DFT results

When Hg2ZnTe3 in C2 (under uniaxial strain of -0.5% in the [001] direction) is calculated with PBEsol, the strain-induced change in total energy is 0.091 meV atom⁻¹ and the tension-positive uniaxial stress is -0.200 GPa. When CuPt-ordered In0.5Ga0.5Sb in R3m (under uniaxial strain of +1% in the [0001] direction) is calculated with PBE, the strain-induced change in total energy is 0.717 meV atom⁻¹ and the tension-positive uniaxial stress is 0.721 GPa. When Sc3YB2N6 in Cm (-3% biaxial strain in (100), no Poisson relaxation) is calculated with PET-OMAD-S (machine-learned potential), the strain-induced change in total energy is 20.45 meV atom⁻¹ and the average in-plane stress (σxx + σyy)/2 (tensile > 0) is -7.906 GPa. We ran PBEsol on Ga6InAlN8 in P-42m (under biaxial strain of +1% in the (001) plane) and found that its strain-induced change in total energy is 1.617 meV atom⁻¹ and its average in-plane stress (σxx + σyy)/2 (tensile > 0) is 2.296 GPa. We ran MACE-MPA-0 (machine-learned potential) on Ti2CSn MAX phase in P63/mmc (+2.25% shear strain between [11-20] and [1-100]) and found that its strain-induced change in total energy is 2.024 meV atom⁻¹ and its shear stress is 1.918 GPa. When SnWO5 in Pm (+1.6% biaxial strain in (001), no Poisson relaxation) is calculated with PBEsol (remark: doubtful), the strain-induced change in total energy is 8.483 meV atom⁻¹. When CaCdF4 in R-3m (under biaxial strain of +0.75% in the (10-10) plane) is calculated with PET-OMat-S (machine-learned potential), the strain-induced change in total energy is 0.525 meV atom⁻¹ and the average in-plane stress (σxx + σyy)/2 (tensile > 0) is 0.820 GPa. When GeSiC in Imm2 (+2% biaxial strain in (001), no Poisson relaxation) is calculated with PET-OMat-S (machine-learned potential), the strain-induced change in total energy is 9.252 meV atom⁻¹ and the average in-plane stress (σxx + σyy)/2 (tensile > 0) is 4.994 GPa. When ordered Ge0.25Si0.75 in P2/m (under biaxial strain of -1.6% in the (100) plane) is calculated with Tersoff (force field), the strain-induced change in total energy is 6.944 meV atom⁻¹ and the average in-plane stress (σxx + σyy)/2 (tensile > 0) is -3.445 GPa. We ran PET-OMAD-S+D3(BJ) (machine-learned potential) on HfZrSnS6 in P3m1 (+2% biaxial strain in (0001), no Poisson relaxation) and found that its strain-induced change in total energy is 8.510 meV atom⁻¹ and its average in-plane stress (σxx + σyy)/2 (tensile > 0) is 3.200 GPa. We ran PBEsol on BaSe3 in P-421m (under biaxial strain of +0.75% in the (001) plane) and found that its strain-induced change in total energy is 0.664 meV atom⁻¹ and its average in-plane stress (σxx + σyy)/2 (tensile > 0) is 0.559 GPa. We ran PBEsol on CdHg2ZnS4 in Cm (+3% [010]/[100] shear strain) and found that its strain-induced change in total energy is 0.979 meV atom⁻¹ and its shear stress is 0.422 GPa. We ran PBEsol on B4 MgS (+1.6% biaxial strain in (0001), no Poisson relaxation) and found that its strain-induced change in total energy is 4.703 meV atom⁻¹ and its average in-plane stress (σxx + σyy)/2 (tensile > 0) is 2.038 GPa. When alpha-NiS (under biaxial strain of +2.4% in the (11-20) plane) is calculated with PET-OMat-S (machine-learned potential), the strain-induced change in total energy is 5.818 meV atom⁻¹ and the average in-plane stress (σxx + σyy)/2 (tensile > 0) is 3.142 GPa. We ran SevenNet-0 (machine-learned potential) on ordered ZnS0.5Se0.5 in R3m (+2.4% strain along the [0001] axis, no transverse cell relaxation) and found that its strain-induced change in total energy is 4.333 meV atom⁻¹ and its tension-positive uniaxial stress is 2.590 GPa. When Ge3Si in R-3m (+1% biaxial strain in the (0001) plane) is calculated with r2SCAN, the strain-induced change in total energy is 2.677 meV atom⁻¹ and the average in-plane stress (σxx + σyy)/2 (tensile > 0) is 1.896 GPa.